Calculated properties

V2MoRh [P4/mmm, #123]
functional: r2SCAN+SOC
cell volume per atom: 13.9 Å³/atom